{"formula": "Nb3Au2", "sg": "No. 139", "xc": "r2SCAN+SOC", "enthalpy of formation [eV/atom]": -0.22}
{"formula": "Ta3Zr2CN4", "sg": "No. 156", "xc": "rVV10", "cell volume per atom [Å3/atom]": 11.9}
{"formula": "Ru3Ir", "sg": "No. 156", "case": "-2.4% biaxial strain in the (0001) plane", "xc": "DFT (PBEsol)", "a [Å]": 2.635, "length of lattice vector c [Å]": 26.00, "density [g cm⁻³]": 15.78, "average nearest-neighbor distance [Å]": 2.618, "minimum distance from Ru to its nearest neighbors [Å]": 2.594, "largest Ru–ligand distance in the first coordination shell [Å]": 2.686}
{"formula": "MnCoP2", "sg": "No. 123", "case": "at 6 GPa", "xc": "DFT (r2SCAN)", "density [g cm⁻³]": 7.075, "average nearest-neighbor distance [Å]": 2.378, "⟨d⟩ from the P site to its 2 NNs [Å]": 2.378}